DFT results

| Crystal | Symmetry | System | Functional | Remark | Result |
|---|---|---|---|---|---|
| In-Ga-Zn oxide (amorphous, 1:1:4 metal atomic ratio) | - | Ga atom (bonded to 4 O; to 5 O without the defect; 2.32 Å from the defect) at an O vacancy (charge +2; the missing O was bonded to 1 In, 1 Ga and 2 Zn; nearest metals Zn at 2.1 Å, Zn at 2.3 Å, Ga at 2.3 Å, In at 2.6 Å and Ga at 2.9 Å) | HSE06 on r²SCAN geometries | such values missed their lab check; a learned potential made the glass | quadrupole coupling C_Q of ⁷¹Ga -13.9 MHz |
| a-InZnO (In:Zn = 1:3) | - | In atom (bonded to 5 O; to 6 O without the defect; 2.69 Å from the defect) at an O vacancy holding two H (charge 0; as two H on metals; the missing O was bonded to 3 In and 1 Zn; nearest metals In at 1.7 Å, Zn at 2.3 Å, In at 2.4 Å, In at 2.7 Å and In at 3.6 Å) | LAK on r²SCAN geometries | such values missed their lab check, which had only other elements; a learned potential made the glass | quadrupole coupling C_Q of ¹¹⁵In -234 MHz |
| a-InGaO (In:Ga = 1:5) | - | O atom (bonded to 1 In and 2 Ga; 2.63 Å from the defect) at interstitial H (charge +1; as a hydroxyl; nearest metals Ga at 2.3 Å, Ga at 2.5 Å, Ga at 2.7 Å, In at 2.9 Å and In at 3.1 Å) | r²SCAN | such values missed their lab check; a learned potential made the glass; the sign means little, as η is near 1 | quadrupole coupling C_Q of ¹⁷O 4.04 MHz; field-gradient asymmetry η 0.99 |
| reaction Co(acac)2* → Co(CH3C(O)CHC(CH2)O)(acac)* + H* on Co/Si-terminated CoSi(100) precovered with 14.1 Si per nm² | - | 1.56 nm² cell, acac: acetylacetonate | harmonic transition-state theory on RPBE//rev-vdW-DF2 | the surface itself rearranges; an adsorbed state may be short-lived; may be too fast, as any rise to the separated fragments isn't counted; the reactant is unbound in this method, so this means little | log10 of the forward rate constant in s⁻¹ (200 °C) 0.3; log10 of the forward rate constant in s⁻¹ (300 °C) 2.4; log10 of the forward rate constant in s⁻¹ (400 °C) 3.8 |
| hexagonal VN | P6̄m2 | nickel hopping between interstitial positions | RPBE on r²SCAN geometries | not checked against measurements | migration barrier (along [001]) 2.85 eV; migration barrier (in all three dimensions) 2.85 eV; solution energy at the highest saddle (against bulk Ni) 9.99 eV |
| a-InZnO (In:Zn = 1:2) | - | O atom (bonded to 2 In and 1 Zn; to 3 In and 1 Zn without the defect; 3.85 Å from the defect) at interstitial H (charge +1; as a hydroxyl; nearest metals Zn at 2.4 Å, Zn at 2.5 Å, Zn at 2.5 Å, In at 2.6 Å and Zn at 2.6 Å) | r²SCAN | not checked against measurements; a learned potential made the glass; without the cell's charged background, about 0.2 eV higher per unit of positive charge; with the core hole its sign may differ | initial-state O 1s binding-energy shift (relative to its element's mean in the defect-free film) -0.14 eV; initial-state O 1s binding-energy shift (relative to the same atom without the defect) 0.02 eV |
| (210)-oriented cubic SrO surface | Fm3̄m | O site 0.07 Å under the highest surface atom, stepped slab, 16.2 Å thick, 5.16 × 11.54 Å² cell | r²SCAN | may depend on the slab's thickness | Bader charge -1.55 e; shortest O-Sr distance 2.389 Å |
| α-cristobalite SiO₂(101) surface with 4.9 single silanol groups per nm² | - | band of the Si-O stretch of O bonded to Ru and Si (one mode per cell) at the reacting site after the step O-Ru(C5H5)(CO)2* + H2O → O-Ru(OH)(CO)2* + CpH (earlier: RuCpEt(CO)2 binds at O-H and loses Et as C2H6), in-plane cell area of 1.6 nm² | rev-vdW-DF2 | not checked against measurements; the product may have lower forms | infrared intensity (per cell, field normal to the surface) 140 km/mol |
| wurtzite AlN | P63mc | Fe on Al's site, charge 0, spin 5/2, about C3v symmetry, nucleus: Al with 4 N at 1.89 to 1.90 Å, 4.97 Å from the atom with the most spin | HSE06 | - | quadrupole coupling eQVzz/h of ²⁷Al 1.91 MHz; field-gradient asymmetry η 0.00; net spin on the atom (in its Voronoi cell) 0.001 electrons; net p spin on the atom (in its PAW sphere) 0.001 electrons |
| rhombohedral ZnInGaO₄ | R3m | Au(In) defect, ordered host, 1×10²⁰ defects per cm³ in charge state +2, at 300 K, within the RTA, excluding free-carrier scattering | HSE06 (partly with r²SCAN force constants) + T-matrix and Boltzmann transport | the same calculation in r2SCAN missed its lab check on dopants that give free carriers; the defect's scattering is probably a little low; the change in the bonds probably reaches beyond the atoms calculated; the real, disordered material conducts heat much less well | phonon mean free path (below which 50% of the heat is carried) 200 nm |
| an N vacancy with added F near the interface of Si3N4 on the polar faces of GaN | - | 5.1 Å into the amorphous Si3N4 from interface 1, the Ga face, (0001), of GaN against Si3N4 | HSE06 | one site in one model | net spin moment (charge state +2) 0.00 μB; length of the F atom's shortest bond, to Si (charge state +2) 1.600 Å; intrinsic atomic orbital (IAO) charge of the F atom (charge state +2) -0.53 e |
| Ge3≡Ge• dangling bond near the Al₂O₃/Ge(001) interface | - | 0.6 Å into the Ge from interface 2, the lower (001) face of Ge against Al2O3, total charge -1, reaction: Ge-H + H in a bond of the channel → bare Ge + H2 | HSE06 + transition-state theory with a kT/h prefactor | one path at one site in one model; the bonds that change differ from those named; the products have a lower arrangement; not checked against measurements | log10 of the zero-point-corrected reverse rate per second (at 125 °C) -1.0; log10 of the zero-point-corrected reverse rate per second (at 400 °C) 4.9 |